With rVV10, we obtain for SnCd3Se2Te2 (Pm, no. 6) (at the lattice parameters of SnGe3Se2Te2) a minimum optical phonon frequency ω_min at the Γ point (imaginary modes negative) of 26.28 1/cm.
With PET-OMat-S (machine-learned potential), we obtain for IrCoNiPdSi8 (R3m, no. 160) a minimum optical phonon frequency ω_min at the Γ point (imaginary modes negative) of 52.08 1/cm.
Calculations on CoPt3GeSi3 (Pm, no. 6) with SevenNet-0 (machine-learned potential) yield a minimum optical phonon frequency ω_min at the Γ point (imaginary modes negative) of 43.40 1/cm.
With rigid-ion Morse (force field), we obtain for SiO2 (P6422, no. 181) (+4.5% equibiaxial strain in (0001)) a minimum optical phonon frequency ω_min at the Γ point (imaginary modes negative) of 53.48 1/cm.
With GFN1-xTB (tight binding), we obtain for cubic InN (ε_[111] = -1%, uniaxial) a minimum optical phonon frequency ω_min at the Γ point (imaginary modes negative) of 426.0 1/cm.
With DFT (PBEsol), we obtain for hcp Ag a minimum optical phonon frequency ω_min at the Γ point (imaginary modes negative) of 71.37 1/cm.
With r2SCAN meta-GGA, we obtain for wurtzite InSb (P63mc) (+2% biaxial strain in the (0001) plane, other dimensions held) a minimum optical phonon frequency ω_min at the Γ point (imaginary modes negative) of 32.94 1/cm.
With MACE-MPA-0 (machine-learned potential), we obtain for CaMgS2 (R-3m, no. 166) (at the lattice parameters of SrMgS2) a minimum optical phonon frequency ω_min at the Γ point (imaginary modes negative) of 124.0 1/cm.
Calculations on Zn2SSe (P-4m2) (+0.75% biaxial strain in the (110) plane) with DFT (PBE) yield a minimum optical phonon frequency ω_min at the Γ point (imaginary modes negative) of 79.02 1/cm, an average electronic part of the relative permittivity of 6.630 and a directionally averaged long-wavelength refractive index of 2.575.
With PET-MAD-S 1.6 (machine-learned potential), we obtain for PbCdSe2 (P3m1, no. 156) a minimum optical phonon frequency ω_min at the Γ point (imaginary modes negative) of -29.30 1/cm.
Calculations on PdGe (P63mc) (on the lattice of PbGe) with rev-vdW-DF2 yield a minimum optical phonon frequency ω_min at the Γ point (imaginary modes negative) of -44.16 1/cm.
Calculations on LiNbO3-type LiTaO3 (+1.5% equibiaxial strain in (0001)) with PET-MAD-S 1.6+D3(BJ) (machine-learned potential) yield a minimum optical phonon frequency ω_min at the Γ point (imaginary modes negative) of 139.9 1/cm.
Calculations on wurtzite InP with PBEsol+D3(BJ) yield a minimum optical phonon frequency ω_min at the Γ point (imaginary modes negative) of 47.41 1/cm.
With PET-MAD-S 1.6 (machine-learned potential), we obtain for Zn5HgS3Te3 (P3m1, no. 156) a minimum optical phonon frequency ω_min at the Γ point (imaginary modes negative) of 23.82 1/cm.
With PET-OMAD-S (machine-learned potential), we obtain for half-Heusler TiPtGe a minimum optical phonon frequency ω_min at the Γ point (imaginary modes negative) of 198.9 1/cm.
Calculations on FeCoNi2 (Pmm2, no. 25) with PET-OMat-S (machine-learned potential) yield a minimum optical phonon frequency ω_min at the Γ point (imaginary modes negative) of 150.9 1/cm.
With DFT-LDA, we obtain for MoSeTe (P-6m2) (+2.4% biaxial strain in the (0001) plane) a minimum optical phonon frequency ω_min at the Γ point (imaginary modes negative) of 29.33 1/cm.
With PBE+D3(BJ), we obtain for ReSSe (R3m, no. 160) a minimum optical phonon frequency ω_min at the Γ point (imaginary modes negative) of 159.5 1/cm.
Calculations on K2CuBiBr6 (Fm-3m, no. 225) with RPBE yield a minimum optical phonon frequency ω_min at the Γ point (imaginary modes negative) of -38.89 1/cm.
With DFT (PBEsol), we obtain for Al3NPAs (P3m1, no. 156) a minimum optical phonon frequency ω_min at the Γ point (imaginary modes negative) of 69.07 1/cm.
Calculations on tetragonal YOCl ([001], [100] shear strain component = +1.12%) with DFT-LDA yield a minimum optical phonon frequency ω_min at the Γ point (imaginary modes negative) of 108.7 1/cm, an average electronic part of the relative permittivity of 4.503 and a directionally averaged long-wavelength refractive index of 2.122.
With SevenNet-0 (machine-learned potential), we obtain for Nb2ZrO6 (Immm, no. 71) a minimum optical phonon frequency ω_min at the Γ point (imaginary modes negative) of 102.4 1/cm.
With PET-OMAD-S+D3(BJ) (machine-learned potential), we obtain for SnTiI8 (P2, no. 3) a minimum optical phonon frequency ω_min at the Γ point (imaginary modes negative) of 27.54 1/cm.
With DFT (PBEsol), we obtain for Al4SbP3 (P-43m, no. 215) a minimum optical phonon frequency ω_min at the Γ point (imaginary modes negative) of 96.05 1/cm.
With DFT (PBEsol), we obtain for InGaSb2 (P3m1, no. 156) (ε_[11-20] = -1%, uniaxial) a minimum optical phonon frequency ω_min at the Γ point (imaginary modes negative) of 28.74 1/cm.
With MACE-MPA-0 (machine-learned potential), we obtain for Hf3Si3N8 (P-6, no. 174) a minimum optical phonon frequency ω_min at the Γ point (imaginary modes negative) of -151.3 1/cm.
Calculations on Fe3Mn2Ni7 (Pmmm, no. 47) with MACE-MPA-0 (machine-learned potential) yield a minimum optical phonon frequency ω_min at the Γ point (imaginary modes negative) of 105.7 1/cm.
Calculations on marcasite-type FeSe2 (Pnnm, no. 58) with DFT (PBEsol) (remark: doubtful) yield a minimum optical phonon frequency ω_min at the Γ point (imaginary modes negative) of 149.3 1/cm.
Calculations on chalcopyrite ZnSiAs2 (-3% (001) biaxial strain, out-of-plane dimension fixed) with DFT (PBEsol) yield a minimum optical phonon frequency ω_min at the Γ point (imaginary modes negative) of 62.64 1/cm.
Calculations on GaAlP2 (P3m1, no. 156) with r2SCAN meta-GGA yield a minimum optical phonon frequency ω_min at the Γ point (imaginary modes negative) of 99.89 1/cm.
With PET-OMAD-S (machine-learned potential), we obtain for Ti3PtSi4 (Pm, no. 6) a minimum optical phonon frequency ω_min at the Γ point (imaginary modes negative) of 73.45 1/cm.
With Stillinger-Weber (force field), we obtain for CdHgZnSe3 (Cm, no. 8) a minimum optical phonon frequency ω_min at the Γ point (imaginary modes negative) of 68.01 1/cm.